formula	space group	case	theory	remark	result
W3MoSi8	Cmmm	Al at the Si position (next to 1 Mo, 5 Si and 4 W), 1-in-16 replacement	optB88-vdW	-	density of states within about 0.4 eV of the Fermi level 0.195 states/eV per atom
Hf5TiN6	R32	neutral B interstitial, 48-atom supercell, referenced to the pure elements	PET-MAD-S 1.6 (machine-learned potential)	-	defect formation energy 4.95 eV
Ag12Al5Ga	P-62m	-	WC	doubtful: it includes the strain energy of another functional's geometry	energy of mixing from Ag2Al and Ag2Ga in the P-62m structure 0.909 meV/atom
Hf3Ru2Ga	P4/mmm	-	rev-vdW-DF2	-	density of states within about 0.4 eV of the Fermi level 0.625 states/eV per atom
Bi5AsSb2Se4Te8	Pm	-	B1WC	-	calculated band gap 0.92 eV
HfTiFe2Ir2Ga2	P-4m2	-	EV93	-	density of states within about 0.4 eV of the Fermi level 0.319 states/eV per atom
SbP3	R3m	-	r2SCAN+D3(BJ)	-	density of states within about 0.4 eV of the Fermi level 0.189 states/eV per atom
MgAs2P2	P21/c	-	DFT-PBEsol	-	transverse speed of sound in a polycrystal 2.869 km/s; elastic Debye temperature 342.8 K
A15 V3Ge	Pm-3n	Rh at the Ge position, 1-in-8 replacement	DFT-r2SCAN	-	lattice constant a 4.735 Å; mean distance from the doped site to its 12 nearest neighbours 2.661 Å; change in volume per atom -0.076 %
TiCo2Al2	I4/mmm	Sn at the Al position, 1-in-10 replacement	DFT-r2SCAN	-	density of states within about 0.4 eV of the Fermi level 0.781 states/eV per atom; spin polarisation near the Fermi level -37.48 %; net spin moment of the cell 15.94 μB; largest spin moment on one atom 1.631 μB
Zr6CO2	P-31m	-	DFT (LDA)	-	density of states within about 0.4 eV of the Fermi level 0.870 states/eV per atom
Sr2Ga3	Cmcm	neutral Sr-site vacancy (7-fold site), 50-atom supercell, Sr-rich conditions	DFT-PBEsol	-	defect formation energy 2.40 eV
Z-phase NbCrN(101) surface	-	d_slab = 5.5 Å	DFT-PBEsol	-	work function 4.18 eV
SrMg2Pd	Cmcm	La at the Sr position, 1-in-8 replacement	DFT-PBEsol	-	density of states within about 0.4 eV of the Fermi level 0.561 states/eV per atom
TiWN2	P3m1	-	OFR2	-	density of states within about 0.4 eV of the Fermi level 0.578 states/eV per atom
Sc4FeCo3(100) surface	I4/mmm	d_slab = 8.7 Å	r2SCAN+rVV10	doubtful	net moment 0.39 μB/atom
Sc2IrCo(110) surface	Fm-3m	d_slab = 8.9 Å	DFT-r2SCAN	-	net moment 0.18 μB/atom
CaMgSc4O8	R3m	Ag at the Ca position, 1-in-4 replacement	DFT-r2SCAN	-	substitution energy 6.70 eV
Ba2PdGe	R3m	-	r2SCAN+SOC	-	calculated band gap 0.00 eV
CaAu2Si2(100) surface	I4/mmm	d_slab = 12.9 Å	DFT-HSE06	doubtful: it includes the strain energy of another functional's geometry	surface energy 0.99 J/m2
Pd6CuBi	P4/mmm	-	SG4	-	density of states within about 0.4 eV of the Fermi level 0.934 states/eV per atom
Pd5Au7	-	(100) thin film, ~13 Å thick ({10-12} of the parent hexagonal lattice), outermost Au replaced by Ni	HISS	-	density of states within about 0.2 eV of the Fermi level 0.255 states/eV per atom; spin polarisation near the Fermi level -3.86 %; largest spin moment on one atom 1.005 μB
PbSnTeS	Pmmm	-	DFT-PBEsol	doubtful: the cell and its end members may not have kept one structure	energy of mixing from PbSnS2 and PbSnTe2 in the P4/mmm structure 84.89 meV/atom
Sr2FeTaO6	Fm-3m	N at the O position, 1-in-24 replacement	DFT-PBEsol	not the ground state; doubtful: the cell isn't fully relaxed	density of states within about 0.4 eV of the Fermi level 0.249 states/eV per atom; spin polarisation near the Fermi level -21.14 %; net spin moment of the cell 15.35 μB; largest spin moment on one atom 3.651 μB